DFT results

Formula  Space group  Case  Functional  Result
Mo4Nb  -  (010) film, ~9 Å slab cut parallel to {110} of the cubic parent structure, with Re occupying the outermost Mo sites  PBEsol  workfunction 4.88 eV
Fe4Rh5Zn (101) surface  P4/mmm  11.6 Å thick film  HISS  net spin moment 1.86 Bohr magnetons per atom
Ag2I6Te  P-31m  sheet, N = 2 layers  HSE06+D3  average nearest-neighbor distance 2.959 Å; out-of-plane distance between the outermost atoms 10.52 Å; mean layer spacing 7.049 Å
ordered InP0.5As0.5 (010) surface  Pmc2_1  7.3 Å thick film  PBEsol  surface energy 0.48 J m⁻²